DFT results

4H-silicon carbide (space group #186), B dopant on a Si site next to a B dopant on a C site, 4H polytype, charge -1, spin 1/2, on the hexagonal site of Si and the quasi-cubic site of C, about Cs symmetry, nucleus: Si with 4 C at 1.89 to 1.92 Å, 3.05 Å from the atom with the most spin by DD-PBE0 on HSE06 geometries -> net spin on the atom (in its Voronoi cell) 0.009 electrons
silicon, C interstitial defect, charge +1, spin 1/2, about C2v symmetry, nucleus: Si with 4 Si at 2.34 to 2.36 Å, 5.32 Å from the atom with the most spin, mean of 4 alike by r2SCAN on HSE06 geometries -> net spin on the atom (in its Voronoi cell) 0.011 electrons
monoclinic hafnium oxide, B interstitial defect, charge 0, spin 1/2, about C1 symmetry, nucleus: Hf with 7 O at 2.04 to 2.23 Å, 2.97 Å from the atom with the most spin by r2SCAN on HSE06 geometries (remark: this charge is never the stable one) -> net spin on the atom (in its Voronoi cell) 0.019 electrons
alpha-quartz silica, Sc dopant on a Si site, charge +1, spin 1, about C1 symmetry, nucleus: Si with 4 O at 1.59 to 1.67 Å, 3.96 Å from the atom with the most spin by HSE06 (remark: a lower, rearranged state exists) -> net spin on the atom (in its Voronoi cell) -0.010 electrons, net s spin on the atom (in its PAW sphere) -0.004 electrons, net p spin on the atom (in its PAW sphere) -0.010 electrons, net d spin on the atom (in its PAW sphere) 0.001 electrons
beta-silicon nitride, C dopant on a N site next to an Al dopant on a Si site, charge +1, spin 1/2, on the N site with 3 Si at a mean 1.73 Å, about C1 symmetry, nucleus: Si with 4 N at 1.67 to 1.96 Å, 2.86 Å from the atom with the most spin by PBEsol on HSE06 geometries -> net spin on the atom (in its Voronoi cell) 0.018 electrons